DFT results

Within r²SCAN, the 12 O atoms (those within 4 Å of the defect) at an O vacancy holding one H (charge +1; as H on metal; the missing O was bonded to 1 In, 1 Ga and 2 Zn; nearest metals Ga at 1.8 Å, Zn at 2.0 Å, Zn at 2.4 Å, In at 2.6 Å and Zn at 3.5 Å) in amorphous oxide with a metal composition of In:Ga:Zn = 2:1:3 (remark: not checked against measurements; a learned potential made the glass; without the cell's charged background, about 0.2 eV higher per unit of positive charge) is found to have a mean O 1s binding energy shift in the initial-state approximation, relative to the same atoms without the defect of 0.14 eV.

A Ga-for-Sn substitution (Ga_Sn) in rutile SnO₂ (No. 136) (charge +1, spin 1, about C2v symmetry, nucleus: Sn with 6 O at 2.02 to 2.19 Å, 2.19 Å from the atom with the most spin, mean of 2 alike) was studied in r2SCAN on HSE06 geometries, where its spin density integrated over the atom's Voronoi cell equals -0.007 electrons.

The reaction Mo(cht)(CO)3 → Mo(cht)(CO)2* + CO (Mo(cht)(CO)3 = tricarbonyl(cycloheptatriene)molybdenum) on NH₂/NH-terminated amorphous Si₃N₄ (4.3 NH₂/nm², 4.3 NH/nm²) (supercell area 1.16 nm², p_gas = 10 Pa) was studied in transition-state theory on optB88-vdW//r2SCAN+rVV10 (remark: r2SCAN+rVV10 missed its lab check on sticking probabilities; its edge-sharing tetrahedra may be unusually reactive; one patch of a glass that a learned potential made; the slab has a lower form), where its Arrhenius activation energy for reaction from the adsorbed state (250 °C) equals 1.45 eV, its log10 of the first-order rate constant for reaction of the adsorbed species, in s⁻¹, at 250 °C equals -1.8, its log10 of the reverse rate constant in s⁻¹ at 250 °C equals 5.2 and its log10 of the reaction probability at 250 °C equals -11.0.

The reaction Zr(NMe2)4 → C8H23N4Zr* + H* (by C-H scission; Zr(NMe2)4 = tetrakis(dimethylamido)zirconium) at a full inhibitor layer of acetic acid (bound by AcOH → C2H3O2* + ½ H2; 7.4 per nm²) on bare tungsten(110) (supercell area 1.48 nm², p_gas = 10 Pa) was studied in transition-state theory on r2SCAN+rVV10 (remark: not checked against measurements; the inhibitors move aside, over an unknown barrier; with estimated vibrations), where its Arrhenius activation energy for reaction from the adsorbed state (250 °C) equals 2.40 eV, its log10 of the forward prefactor in s⁻¹ at 250 °C, with the adsorbed state as the initial state equals 8.0, its log10 of the first-order rate constant for reaction of the adsorbed species, in s⁻¹, at 250 °C equals -15.1, its log10 of the reverse rate constant in s⁻¹ at 250 °C equals 2.1 and its log10 of the reaction probability at 250 °C equals -29.3.

an isolated pair of neutral Fe and Os atoms (lowest electronic state found, head-on collision, by centre-of-mass energy) was studied in scalar-relativistic MP2 (remark: not checked against measurements; lacks spin-orbit coupling, which matters here; less sure, as one determinant describes the pair poorly; far from CCSD(T), as second order isn't enough), where its turning-point distance for a collision energy of 1 eV equals 1.556 angstrom, its turning-point distance for a collision energy of 3 eV equals 1.512 angstrom and its turning-point distance for a collision energy of 10 eV equals 1.405 angstrom.

the Σ79 (10 7 3)[-111] symmetric tilt grain boundary in bcc Mo was studied in r²SCAN, where its min. Mo-Mo interatomic distance, d_min equals 2.42 angstrom.

Within CCSD(T)//ωB97X-D3(BJ), dissociative electron capture by gaseous SnF₃ to give SnF₂ + F⁻ (remark: not checked against measurements) is found to have a 0 K thermochemical threshold energy of -0.78 eV.

An O atom (bonded to 1 In, 2 Ga and 1 Zn; 3.37 Å from the defect) at an O vacancy (charge +2; the missing O was bonded to 1 Ga and 2 Zn; nearest metals Ga at 2.0 Å, Ga at 3.0 Å, Zn at 3.0 Å, Zn at 3.0 Å and Ga at 3.1 Å) in a-InGaZnO₄ (cooling rate 270 K/ps) was studied in r²SCAN (remark: not checked against measurements; a learned potential made the glass; includes a lasting rearrangement of the glass; without the cell's charged background, about 0.2 eV higher per unit of positive charge; with the core hole its sign may differ), where its initial-state ΔBE(O 1s) vs. the O mean in the defect-free film equals 0.95 eV and its initial-state ΔBE(O 1s) vs. the same atom without the defect equals 0.25 eV.

H migration by the interstitial mechanism in Co (P63/mmc) (ferromagnetic, at the highest saddle for diffusion in three dimensions, H next to 3 Co) was studied in RPBE, where its nearest H–Co separation equals 1.58 angstrom, its H offset from the nearest ideal Co position equals 1.45 angstrom and its site-to-site distance d for the H jump equals 1.54 angstrom.

Within harmonic transition-state theory on rev-vdW-DF2, the elementary step MoN(CO)₂* → MoN(CO)* + CO* on the Mo/N termination of β-Mo₂N(001) (remark: this method missed its lab check on barriers; the barrier may be far too high, as the path may not begin at the reactant's lowest pose; the saddle is mainly another motion than the bond's breaking) is found to have a log10(kf/s⁻¹) at 200 °C of 6.1, a log10(kf/s⁻¹) at 300 °C of 7.2, a log10(kf/s⁻¹) at 400 °C of 8.0 and a lg(k_rev/s⁻¹) at 300 °C, site-normalised, unit coverages of 8.1.

gaseous MoS3 (name: molybdenum trisulfide) was studied in CCSD(T)//ωB97X-D3(BJ) (remark: not checked against measurements; spin-contaminated), where its vertical ionization energy equals 8.87 eV.

An O atom (bonded to 1 In and 2 Ga at 1.81 to 2.12 Å) in amorphous oxide with a metal composition of In:Ga:Zn = 2:3:1 (pristine structure from quench run 1) was studied in HSE06 on r2SCAN geometries (remark: such values missed their lab check; a learned potential made the glass), where its ¹⁷O C_Q equals 5.23 MHz.